DFT results

compound & space group & system & theory & result \\
\hline
trigonal NbS$_6$Se$_4$Sn$_4$ & P3m1 & - & OFR2 & D(E) averaged from about 0.4 eV below to about 0.4 eV above E$_F$ 0.176 states/eV per atom \\
tetragonal AuCa$_2$Ge$_4$Ir$_3$ & P$\bar{4}$m2 & - & HSE06 & D(E) averaged from about 0.4 eV below to about 0.4 eV above E$_F$ 0.463 states/eV per atom \\
Zr3Sc5Pb8 & Cm & - & HSE06 & D(E) averaged from about 0.4 eV below to about 0.4 eV above E$_F$ 0.442 states/eV per atom \\
Au3In3Sb & R-3 & Sn substituting for In, 1 in 12 & vdW-DF-C09 & D(E) averaged from about 0.4 eV below to about 0.4 eV above E$_F$ 0.367 states/eV per atom \\
cubic In$_2$IrRh & Fm$\bar{3}$m & - & LDA & D(E) averaged from about 0.4 eV below to about 0.4 eV above E$_F$ 0.521 states/eV per atom \\
tetragonal Ir$_6$RhV & P4/mmm & substitutional iron impurity at the iridium site (Fe$_\text{Ir}$) (next to 8 Ir and 4 Rh), on 1 of 24 sublattice sites & r2SCAN+rVV10 & D(E) averaged from about 0.4 eV below to about 0.4 eV above E$_F$ 0.851 states/eV per atom; spin polarisation near the Fermi level -1.06 %; cell spin magnetic moment 4.209 Bohr magnetons; maximum spin magnetic moment on a single atom 3.239 Bohr magnetons \\
Ti3MoAl2 & P-3m1 & - & LDA & D(E) averaged from about 0.4 eV below to about 0.4 eV above E$_F$ 0.597 states/eV per atom \\
tetragonal Al$_2$FeMnRh$_4$ & P4/mmm & substitutional cobalt impurity at the manganese site (CoMn), on 1 of 4 sublattice sites & LDA & D(E) averaged from about 0.4 eV below to about 0.4 eV above E$_F$ 0.698 states/eV per atom; spin polarisation near the Fermi level -43.78 %; cell spin magnetic moment 33.85 Bohr magnetons; maximum spin magnetic moment on a single atom 3.668 Bohr magnetons \\
hexagonal Pt$_2$Sn$_2$Zn$_3$ & P6$_3$/mmc & - & r2SCAN+rVV10 & D(E) averaged from about 0.4 eV below to about 0.4 eV above E$_F$ 0.256 states/eV per atom \\
cubic AsTi(001) slab & P2$_1$3 & 5.0 Å thin film & PBEsol & D(E) averaged from about 0.4 eV below to about 0.4 eV above E$_F$ 0.627 states/eV per atom \\
hexagonal CGeHfZr & P$\bar{6}$m2 & - & GAM & D(E) averaged from about 0.4 eV below to about 0.4 eV above E$_F$ 0.324 states/eV per atom \\
L12 Ir$_3$V & - & substitutional manganese impurity at the vanadium site (Mn$_\text{V}$), on 1 of 8 sublattice sites & PBEsol & D(E) averaged from about 0.4 eV below to about 0.4 eV above E$_F$ 0.676 states/eV per atom; spin polarisation near the Fermi level 14.12 %; cell spin magnetic moment 3.209 Bohr magnetons; maximum spin magnetic moment on a single atom 2.938 Bohr magnetons \\
tetragonal CrGaPt$_6$ & P4/mmm & substitutional cadmium impurity at the gallium site (CdGa), on 1 of 4 sublattice sites & BEEF-vdW & D(E) averaged from about 0.4 eV below to about 0.4 eV above E$_F$ 0.956 states/eV per atom; spin polarisation near the Fermi level 40.30 %; cell spin magnetic moment 10.28 Bohr magnetons; maximum spin magnetic moment on a single atom 2.804 Bohr magnetons \\
tetragonal Ir$_4$SiZn$_3$ & I4/mmm & - & PBEsol & D(E) averaged from about 0.4 eV below to about 0.4 eV above E$_F$ 0.317 states/eV per atom \\
orthorhombic BTa & Cmcm & - & optB88-vdW & D(E) averaged from about 0.4 eV below to about 0.4 eV above E$_F$ 0.214 states/eV per atom \\
La3Rh2In3 & P31m & Hg substituting for In, 1 in 9 & r2SCAN & D(E) averaged from about 0.4 eV below to about 0.4 eV above E$_F$ 0.691 states/eV per atom \\
orthorhombic Ag$_{12}$AuSn$_3$ & Amm2 & substitutional gallium impurity at the tin site (GaSn) (site 1 of 2), on 1 of 6 sublattice sites & PBEsol & D(E) averaged from about 0.4 eV below to about 0.4 eV above E$_F$ 0.291 states/eV per atom \\
monoclinic ordered HfSe$_{1.5}$Te$_{0.5}$ & C2/m & substitutional antimony impurity at the tellurium site (SbTe), on 1 of 4 sublattice sites & r2SCAN+D3(BJ) & D(E) averaged from about 0.4 eV below to about 0.4 eV above E$_F$ 0.160 states/eV per atom \\
monoclinic Ga$_6$PdRu$_5$ & C2/m & substitutional lead impurity at the gallium site (PbGa) (next to 6 Ga, 1 Pd and 7 Ru), on 1 of 12 sublattice sites & PBEsol & D(E) averaged from about 0.4 eV below to about 0.4 eV above E$_F$ 0.565 states/eV per atom \\
Ca3Pd4Al4 & I-42m & neutral Al-on-Pd antisite, 33-atom cell & PBEsol & D(E) averaged from about 0.4 eV below to about 0.4 eV above E$_F$ 0.446 states/eV per atom \\
tetragonal HfPtSr & P4/nmm & - & HSE06 & D(E) averaged from about 0.4 eV below to about 0.4 eV above E$_F$ 0.728 states/eV per atom \\
Co4ZnSi3 & R3 & - & HSEsol & D(E) averaged from about 0.4 eV below to about 0.4 eV above E$_F$ 0.178 states/eV per atom; spin polarisation near the Fermi level -26.06 %; maximum spin magnetic moment on a single atom 0.852 Bohr magnetons \\
TiRh2Si & I4/mmm & neutral Ti vacancy, 32-atom cell & r2SCAN+rVV10 & D(E) averaged from about 0.4 eV below to about 0.4 eV above E$_F$ 0.341 states/eV per atom \\
ThPt2Si2 & Fmmm & - & MS0 & D(E) averaged from about 0.4 eV below to about 0.4 eV above E$_F$ 0.504 states/eV per atom \\